Calculated properties

Formula & Space group & Theory & Volume per atom [Å3/atom] \\
\hline
Ta4Si2CN & P-3m1 & TPSS & 13.7 \\